{"formula": "orthorhombic GaNiPdPt", "sg": "Pmmm", "xc": "PBEsol", "formation energy [eV/atom]": -0.43}
{"formula": "HfZrNi2Au2Al2", "sg": "P3m1", "case": "1 + 1 superlattice", "xc": "r2SCAN-L", "remark": "doubtful: it includes the strain energy of another functional's geometry", "formation energy [eV/atom]": -0.56}
{"formula": "tetragonal aluminium arsenide (AlAs)", "sg": "P42/mnm", "xc": "r2SCAN+D4", "formation energy [eV/atom]": -0.53, "measured": "AlAs (F-43m): formation enthalpy = -27.8 kcal/mol, or -0.603 eV/atom (298 K)"}
{"formula": "monoclinic CdMgSe2", "sg": "C2/m", "xc": "r2SCAN", "formation energy [eV/atom]": -1.04}
{"formula": "orthorhombic HgCdAs4", "sg": "F222", "xc": "PET-OMAD-S (machine-learned potential)", "formation energy [eV/atom]": 0.01}
{"formula": "Zr2CuRh", "sg": "Cmmm", "case": "1 + 1 superlattice", "xc": "BEEF-vdW", "formation energy [eV/atom]": -0.44}
{"formula": "orthorhombic Ag2SiSTe2", "sg": "Cmc21", "xc": "optB88-vdW", "remark": "doubtful: it includes the strain energy of another functional's geometry", "formation energy [eV/atom]": -0.10}
{"formula": "orthorhombic AuAgTi2", "sg": "Pmm2", "case": "3 + 3 superlattice", "xc": "PBEsol", "formation energy [eV/atom]": -0.20}